Simulation summary

r2SCAN on HSE06 geometries predicts that an interstitial N atom (Nᵢ) in 4H-SiC in P6₃mc (4H polytype, charge +2, spin 1/2, about Cs symmetry, nucleus: C with 1 N at 1.27 Å and 2 Si at 1.90 Å, 1.27 Å from the atom with the most spin) (remark: in a test radical the isotropic part was over 25% off the all-electron value) has a carbon-13 contact hyperfine coupling of -15.3 MHz and a dipolar ¹³C hyperfine coupling constant T (A∥ = a_iso + 2T) of 20.8 MHz.